[r2SCAN with spin–orbit coupling] Cu₂BeGeS₄ in I-42m, no. 121, conduction-band electrons (remark: The undoped crystal's own electrons and holes change the coefficient by 10 μV/K or more up to 10¹⁸ per cm³ at 600 K and up to 10¹⁹ at 900 K, and the second set's often at heavier doping and lower temperature too. Those values hang on the gap, and on giving electrons and holes the same relaxation time. r2SCAN usually makes a gap too narrow. HSE06 gives these bands a gap of 1.53 eV): Seebeck coefficient α for a doping density of 1e+18/cm³ at 300 K = -468 uV/K, Seebeck coefficient α for a doping density of 1e+19/cm³ at 300 K = -275 uV/K, Seebeck coefficient α for a doping density of 1e+20/cm³ at 300 K = -118 uV/K, Seebeck coefficient α for a doping density of 1e+21/cm³ at 300 K = -31 uV/K
[r2SCAN and r2SCAN+rVV10] BiSiTe3 in R-3: ωLO,max = 354 cm⁻¹
[r2SCAN+rVV10] AgCd2InS4 in Cm: 1D u_rms(Ag) at 0 K = 0.060 Å, 1D u_rms(Cd) at 0 K = 0.049 Å, 1D u_rms(In) at 0 K = 0.044 Å, 1D u_rms(S) at 0 K = 0.056 Å
[HSE06 with spin–orbit coupling] MgAl₂Se₄ (magnesium aluminum selenide) in R-3m, no. 166, p-type transport: maximum PF/τ at 300 K with a Seebeck coefficient of at least 100 μV/K in magnitude = 3.2 ×10¹⁰ W/(m K² s)
[r²SCAN] YIr3B2 in P6/mmm: ħΩ_p = 4.4 eV, rms Fermi velocity = 0.57 ×10⁶ m/s, logarithmic average phonon frequency ω_log = 9.7 meV, root-mean-square phonon energy ħω_2 weighted by electron–phonon coupling = 21 meV, λ⟨(ħω)²⟩ = 420 meV², median phonon energy weighted by α²F(ω)/ω = 7.5 meV
[r²SCAN] CuTaO₃F in P-1, no. 2, T = 300 K: cutoff frequency for 50% of the phonon heat transport in 100 nm grains = 79 cm⁻¹, cutoff frequency for 90% of the phonon heat transport in 100 nm grains = 290 cm⁻¹
[r2SCAN+U and HSE06] Mo(PO₄)F in C2/m, no. 12: static dielectric constant = 8.2
[r2SCAN+rVV10] LaYSe3 in Pnma, at 300 K: cutoff frequency for 50% of the phonon heat transport in 100 nm grains = 63 cm⁻¹, cutoff frequency for 90% of the phonon heat transport in 100 nm grains = 137 cm⁻¹